Sr2AgCu3Sb4 in P-4m2, neutral Sr vacancy, 40-atom cell, from the pure elements / r2SCAN+D4+SOC (remark: doubtful: it includes the strain energy of another functional's geometry) / defect formation energy 3.71 eV
V2Ru3Ir3 in P-6m2, neutral Ru-site vacancy (v_Ru), 24 atoms per supercell, pure elements as reference / DFT (PBEsol) / defect formation energy 2.49 eV